{"compound": "gaseous ZrH3", "system": "name: zirconium trihydride", "method": "binary-encounter-Bethe (BEB) theory on G0W0 levels//ωB97X-D3(BJ)", "remark": "not checked against measurements", "peak electron-impact total ionization cross section (TICS) [Å²]": 7.32, "electron energy at the peak of the ionisation cross section [eV]": 56}
{"compound": "gaseous SiHFI2", "system": "name: fluorodiiodosilane", "method": "binary-encounter-Bethe (BEB) theory on Hartree-Fock orbitals with an ωB97M-V threshold", "remark": "this method missed its lab check", "peak electron-impact total ionization cross section (TICS) [Å²]": 13.5}
{"compound": "gaseous Co(MeCp)(chd)", "system": "name: (1,3-cyclohexadiene)(methylcyclopentadienyl)cobalt", "method": "binary-encounter-Bethe (BEB) theory on Hartree-Fock orbitals with an ωB97M-V threshold", "remark": "not checked against measurements; its ionization threshold is unsure", "peak electron-impact total ionization cross section (TICS) [Å²]": 29.7, "electron energy at the peak of the ionisation cross section [eV]": 82}
{"compound": "gaseous W(OMe)2", "system": "name: dimethoxotungsten", "method": "binary-encounter-Bethe (BEB) theory on G0W0 levels//ωB97X-D3(BJ)", "remark": "not checked against measurements; a ground state's spin is unsure", "peak electron-impact total ionization cross section (TICS) [Å²]": 16.6, "electron energy at the peak of the ionisation cross section [eV]": 70}
{"compound": "gaseous GaCl2(OPh)", "system": "name: dichloro(phenoxo)gallium", "method": "binary-encounter-Bethe (BEB) theory on G0W0 levels//ωB97X-D3(BJ)", "remark": "this method missed its lab check", "peak electron-impact total ionization cross section (TICS) [Å²]": 24.1}
{"compound": "gaseous ZnMe(Me-amd)", "system": "name: (N,N'-dimethylacetamidinato)(methyl)zinc", "method": "binary-encounter-Bethe (BEB) theory on G0W0 levels//ωB97X-D3(BJ)", "remark": "this method missed its lab check", "peak electron-impact total ionization cross section (TICS) [Å²]": 21.5}
{"compound": "gaseous Rh(CO)(N2)", "system": "name: carbonyl(dinitrogen)rhodium", "method": "binary-encounter-Bethe (BEB) theory on G0W0 levels//ωB97X-D3(BJ)", "remark": "not checked against measurements", "peak electron-impact total ionization cross section (TICS) [Å²]": 13.0, "electron energy at the peak of the ionisation cross section [eV]": 82}
{"compound": "gaseous GaMe2(PH3)", "system": "name: dimethyl(phosphine)gallium", "method": "binary-encounter-Bethe (BEB) theory on G0W0 levels//ωB97X-D3(BJ)", "remark": "this method missed its lab check", "peak electron-impact total ionization cross section (TICS) [Å²]": 15.9}
{"compound": "gaseous Ta(vinyl)Cl4", "system": "name: tetrachloro(vinyl)tantalum", "method": "binary-encounter-Bethe (BEB) theory on G0W0 levels//ωB97X-D3(BJ)", "remark": "not checked against measurements", "peak electron-impact total ionization cross section (TICS) [Å²]": 23.3, "electron energy at the peak of the ionisation cross section [eV]": 69}
{"compound": "gaseous ZnEt2(PMe3)", "system": "name: diethyl(trimethylphosphine)zinc", "method": "binary-encounter-Bethe (BEB) theory on G0W0 levels//ωB97X-D3(BJ)", "remark": "this method missed its lab check", "peak electron-impact total ionization cross section (TICS) [Å²]": 28.6}
{"compound": "gaseous Si(NHMe)", "system": "name: (methylamido)silicon", "method": "binary-encounter-Bethe (BEB) theory on Hartree-Fock orbitals with an ωB97M-V threshold", "remark": "this method missed its lab check", "peak electron-impact total ionization cross section (TICS) [Å²]": 9.17}
{"compound": "gaseous Sn(tBu)(NMe2)2", "system": "name: (tert-butyl)bis(dimethylamido)tin", "method": "binary-encounter-Bethe (BEB) theory on Hartree-Fock orbitals with an ωB97M-V threshold", "remark": "this method missed its lab check", "peak electron-impact total ionization cross section (TICS) [Å²]": 30.2}
{"compound": "gaseous GeMeF3", "system": "name: trifluoro(methyl)germane", "method": "binary-encounter-Bethe (BEB) theory on G0W0 levels//ωB97X-D3(BJ)", "remark": "this method missed its lab check", "peak electron-impact total ionization cross section (TICS) [Å²]": 8.78}
{"compound": "gaseous GaMe(NH2)", "system": "name: amido(methyl)gallium", "method": "binary-encounter-Bethe (BEB) theory on G0W0 levels//ωB97X-D3(BJ)", "remark": "this method missed its lab check", "peak electron-impact total ionization cross section (TICS) [Å²]": 9.61}
{"compound": "gaseous AlI3", "system": "name: aluminium triiodide", "method": "binary-encounter-Bethe (BEB) theory on G0W0 levels//ωB97X-D3(BJ)", "remark": "this method missed its lab check", "peak electron-impact total ionization cross section (TICS) [Å²]": 19.3}
{"compound": "gaseous V(NtBu)F3", "system": "name: (tert-butylimido)trifluorovanadium", "method": "binary-encounter-Bethe (BEB) theory on Hartree-Fock orbitals with an ωB97M-V threshold", "remark": "not checked against measurements; its ionization threshold is unsure", "peak electron-impact total ionization cross section (TICS) [Å²]": 16.6, "electron energy at the peak of the ionisation cross section [eV]": 94}
{"compound": "gaseous MgMeCl", "system": "name: chloro(methyl)magnesium", "method": "binary-encounter-Bethe (BEB) theory on Hartree-Fock orbitals with an ωB97M-V threshold", "remark": "this method missed its lab check", "peak electron-impact total ionization cross section (TICS) [Å²]": 9.15}
{"compound": "gaseous As(OEt)", "system": "name: ethoxoarsenic", "method": "binary-encounter-Bethe (BEB) theory on Hartree-Fock orbitals with an ωB97M-V threshold", "remark": "this method missed its lab check", "peak electron-impact total ionization cross section (TICS) [Å²]": 10.5}
{"compound": "gaseous AsH2(SMe)", "system": "name: (methanethiolato)arsine", "method": "binary-encounter-Bethe (BEB) theory on Hartree-Fock orbitals with an ωB97M-V threshold", "remark": "this method missed its lab check", "peak electron-impact total ionization cross section (TICS) [Å²]": 11.5}
{"compound": "gaseous Si(OH)2(OMe)2", "system": "name: dihydroxydimethoxysilane", "method": "binary-encounter-Bethe (BEB) theory on G0W0 levels//ωB97X-D3(BJ)", "remark": "this method missed its lab check", "peak electron-impact total ionization cross section (TICS) [Å²]": 15.9}
{"compound": "gaseous Si(nPr)(OMe)2", "system": "name: dimethoxo(propyl)silicon", "method": "binary-encounter-Bethe (BEB) theory on G0W0 levels//ωB97X-D3(BJ)", "remark": "this method missed its lab check", "peak electron-impact total ionization cross section (TICS) [Å²]": 21.8}
{"compound": "gaseous AlH2(OSiMe3)", "system": "name: dihydrido(trimethylsiloxo)aluminium", "method": "binary-encounter-Bethe (BEB) theory on Hartree-Fock orbitals with an ωB97M-V threshold", "remark": "this method missed its lab check", "peak electron-impact total ionization cross section (TICS) [Å²]": 16.5}
{"compound": "gaseous Mn(NH2)(CO)3", "system": "name: amidotricarbonylmanganese", "method": "binary-encounter-Bethe (BEB) theory on Hartree-Fock orbitals with an ωB97M-V threshold", "remark": "not checked against measurements", "peak electron-impact total ionization cross section (TICS) [Å²]": 13.3, "electron energy at the peak of the ionisation cross section [eV]": 98}
{"compound": "gaseous BHMeCl", "system": "name: chloro(methyl)borane", "method": "binary-encounter-Bethe (BEB) theory on G0W0 levels//ωB97X-D3(BJ)", "remark": "this method missed its lab check", "peak electron-impact total ionization cross section (TICS) [Å²]": 8.80}